Calculated properties

With HSE06 hybrid DFT, we obtain for Hg8Cd3PtTe8S4 (Cm) a calculated band gap of 0.50 eV.

Experiment gives V5O9 (P-1) a band gap of 0.2 eV. Calculations on Magnéli phase V5O9 (P-1) with HSE06 hybrid DFT yield a calculated band gap of 1.47 eV.

Calculations on MnVO4 (manganese vanadium oxide) (C2/c, no. 15) with HSE06 hybrid DFT yield a calculated band gap of 2.60 eV.

Calculations on MgZn15Ta8N24 (magnesium zinc tantalum nitride) (P1, no. 1) with r2SCANh yield a calculated band gap of 3.48 eV.